Simulation summary

hexagonal BaZnOTe (space group P6_3mc, No. 186)
functional: DD-r2SCANH with spin-orbit coupling
lowest direct band-to-band transition energy minus band gap in DD-r2SCANH: 0.00 eV

rhombohedral SbOCl5 (space group R3, No. 146)
functional: DD-r2SCANH with spin-orbit coupling
lowest direct band-to-band transition energy minus band gap in DD-r2SCANH: 0.02 eV

tetragonal Mg2SiO4 (space group I-42d, No. 122)
functional: DD-r2SCANH
lowest direct band-to-band transition energy minus band gap in DD-r2SCANH: 0.05 eV

orthorhombic AcSCl (space group Pnma, No. 62)
functional: DD-r2SCANH with spin-orbit coupling
lowest direct band-to-band transition energy minus band gap in DD-r2SCANH: 0.17 eV